| formula | symmetry | system | theory | result |
|---|---|---|---|---|
| Ge2 Ni1 Pd1 Si2 | R-3m | - | PBEsol | compression modulus 133 GPa |
| C2 P1 Sn1 Ta4 | P-6m2 | - | PBEsol | electron-phonon resistivity at 300 K 21.5 uOhm cm |
| indium sulfide (In2S3) | C2/m | - | PBEsol | lowest optical phonon frequency at Γ (imaginary shown as negative) 45.91 cm^-1 |
| Cd2 Pb1 Rb2 Se4 | C2/m | +2% uniaxial deformation along [010] | PBEsol | lowest optical phonon frequency at Γ (imaginary shown as negative) 35.51 cm^-1; average high-frequency dielectric constant 6.528; static refractive index n(0) averaged over directions 2.555 |
| sodium indate (NaInO2) | R-3m | - | PBEsol | C33 144.6 GPa; C44 43.59 GPa; Poisson's ratio (Hill) 0.253; polycrystalline longitudinal sound velocity 5.584 km s⁻¹; isotropic aggregate VS 3.210 km s⁻¹; Debye temperature derived from elastic moduli 457.9 K |
| AgNaCdSiS4 | I-4 | - | HSE06 | calculated minimum direct band gap 2.932 eV; orientationally averaged effective hole mass (harmonic average) 1.224 m_e; G_VRH 16.34 GPa; polycrystalline Young's modulus (Hill) 44.16 GPa; C11 64.11 GPa; C12 44.64 GPa |
| Mg1 S3 Zn2 | P3m1 | under biaxial strain of +1% in the (0001) plane | PBEsol | E_strained − E_unstrained 1.303 meV/atom; mean in-plane stress (negative in compression) 1.325 GPa |
| Al4 Ni1 Pd1 Ru4 | Amm2 | -0.5% uniaxial deformation along [001] | PBEsol | V/N 13.1 Å³/atom |